[vdW-DF-C09] Ti₂PtSe₆ (titanium platinum selenide) in C2/m: calculated electronic band gap = 0.00 eV
[HSE06 hybrid DFT] Ta₅Sb (tantalum antimonide) in P2/m (remark: doubtful: it includes the strain energy of another functional's geometry): formation enthalpy = -0.13 eV atom⁻¹
[r2SCAN meta-GGA] AuBiOS in Cmme: electronic density of states near the Fermi level (within about 0.2 eV) = 0.030 states/eV per atom
[r2SCAN+D3(BJ)] Zr4SnSe10 in C2/m: a-axis length = 33.00 angstrom, cell length b = 3.791 angstrom, c = 6.193 angstrom, calculated density = 5.459 g/cm^3, mean distance to the closest neighbouring atom = 2.673 angstrom, ∠(a, c) of the conventional cell = 90.75 °